Simulation summary

Calculations on an AgMg2GaSe4(110) slab (I-42m, #121) (atoms: as cut, against: ZnSe) with band alignment in DD-RSH-CAM (as a correction to r2SCAN) (remark: from the mean of two faces 1.0 eV apart) yield a DD-RSH-CAM conduction band offset relative to ZnSe of 0.65 eV, a hole injection barrier from ZnSe (DD-RSH-CAM) of -0.53 eV and a minimum carrier injection barrier from ZnSe (DD-RSH-CAM) of -0.53 eV.